Computed values

We ran PBEsol at r2SCAN's lattice on S on Si's site in 4H-SiC (space group P63mc) (4H polytype, charge 0, Cs symmetry, local vibrational mode: the 2nd highest of 4 found about its light atoms, mostly of atoms other than the defect's S, in a phonon gap) (remark: its lab check passed, but had no case like this) and found that its harmonic wavenumber is 698 cm-1. When an O atom (in C5H10O2; bonded to H and C; donating an H bond to O) of reacted tBuCOOH (turned into C6H13O2 (with CH3 from the slab, on Si)) on amorphous SiO2 terminated with 2.1 OSiMe3 and 2.1 OH per nm² (at a coverage of 0.69/nm²) is calculated with PBEsol ΔSCF on r2SCAN+rVV10 geometries (remark: not checked against measurements; one small patch, and a learned potential made the glass; the surface is metastable, as it has a lower form; other products may be lower), the core-level O 1s binding-energy shift (relative to O bonded to H and C in gaseous tBuCOOH) is -2.74 eV. We ran HSE on a nearest-neighbor V_{O}–Hf_{Ge} pair in hexagonal germanium dioxide (charge +1, spin 1/2, about C1 symmetry, nucleus: O with 2 Ge at 1.74 to 1.78 Å, 1.78 Å from the atom with the most spin) (remark: this charge is never the stable one) and found that its principal ¹⁷O hyperfine value (smallest in size) is -6.58 MHz, its principal ¹⁷O hyperfine value (middle in size) is -7.48 MHz, its principal ¹⁷O hyperfine value (largest in size) is -72.8 MHz and its core-polarization part of the isotropic ¹⁷O hyperfine coupling is 18.2 MHz. When a Ga dangling bond (backed by three N) near the interface of HfO2 on GaN(0001) (0.7 Å into the GaN from interface 1, the Ga face, (0001), of GaN against HfO2, total charge 0, reaction: Ga-H + HF → Ga-F + H2) is calculated with r²SCAN (remark: one path at one site in one model; not checked against measurements), the energy of the initial state relative to the neutral passivated site alone and HF in the gas is -0.13 eV, the energy of the transition state relative to the neutral passivated site alone and HF in the gas is 0.52 eV, the energy of the final state relative to the neutral passivated site alone and HF in the gas is -0.62 eV and the reaction energy from separated reactants to separated products is -1.07 eV. When B penetration into Mo(111) (boron coverage 1.9 nm⁻², from the most favorable site on the surface to the most favorable one at most 2.15 Å beneath it) is calculated with rev-vdW-DF2 (remark: not checked against measurements; a whole plane shifted sideways, so it may depend on the slab's size), the overall barrier (without zero-point energy) is 2.33 eV, the zero-point correction to the barrier is 0.04 eV and the rate prefactor (300 °C) is 8.7e+11 s⁻¹. We ran BEEF-vdW on rescaled rev-vdW-DF2 geometries on B penetration into hexagonal MoSi2 through its Si-terminated (10-11) surface (boron coverage 1.4 nm⁻², from the most favorable site on the surface to the most favorable one at most 2.15 Å beneath it) (remark: not checked against measurements) and found that its overall barrier (without zero-point energy) is 1.22 eV. We ran HSE on polar orthorhombic (Pca21) HfO2 with La on 6.25% of the cation sites and W on 3.12% of the cation sites (stress-free, one quasi-random Hf29La2WO64 cell, single domain, axis 1 the long one and 3 along the polarization as counted from fluorite) (remark: not checked against measurements) and found that its piezoelectric constant d33 is -2.0 pm/V, its piezoelectric constant d31 is -8.5 pm/V, its piezoelectric constant d32 is -1.3 pm/V, its piezoelectric constant d15 is -5.6 pm/V, its piezoelectric constant d24 is 4.7 pm/V and its piezoelectric constant d33,f of a clamped film (along c) is -4.26 pm/V. We ran HSE06 ΔSCF on r2SCAN+rVV10 geometries on a surface Ga atom (bonded to 3 N, and to W of the adsorbate; level with the adsorbate-free surface's top heavy atom) beside intact adsorbed W(CO)6 on bare GaN(10-10) (coverage 1.01 per nm²) (remark: its lab check passed, but had no case like this; at best metastable, as a reacted form is lower) and found that its core-level Ga 2p3/2 binding-energy shift (relative to the substrate's own line) is 1.04 eV. We ran ωB97M-V/SMD//B3LYP-D4 with no outer waters on the aqueous [VO2F2(OH)]²⁻/[VOF2(OH)2]²⁻ redox pair with addition of one H⁺ (remark: this method missed its lab check; the method's mean absolute error on like measurements is 0.49 V) and found that its standard reduction potential vs SHE is 0.91 V. We ran HSE on B on Mg's site next to Li on Mg's site in MgO (space group Fm-3m) (in its lowest form at each charge) (remark: not checked against measurements) and found that its change in formation energy at a hydrostatic volume change of -1.5% (charge 0) is 6 meV, its change in formation energy at a hydrostatic volume change of +1.5% (charge 0) is -16 meV, its change in formation energy at -2% biaxial strain in the (001) plane in the most favourable orientation (charge 0) is -92 meV, its change in formation energy at +2% biaxial strain in the (001) plane in the most favourable orientation (charge 0) is -96 meV, its change in formation energy at -1% strain under uniaxial stress along [110] in the most favourable orientation (charge 0) is -44 meV and its change in formation energy at +1% strain under uniaxial stress along [110] in the most favourable orientation (charge 0) is -38 meV. We ran LDA on tetragonal (P42/nmc) HfO2 with Sr on 3.12% of the cation sites and W on 3.12% of the cation sites (stress-free, one quasi-random Hf30SrWO64 cell) (remark: the same calculation in r2SCAN+rVV10 missed its lab check; the tetragonal cell is distorted, and is tetragonal only on average) and found that its energy relative to the polar Pca21 phase is 37.2 meV per formula unit. We ran r2SCAN+rVV10 on Ge(111) with top-site H termination (one H per top Ge atom) and 0.8 Br per nm² substituted for H (A = 1.25 nm² per surface cell) and found that its number of broken back bonds in the cell is 0.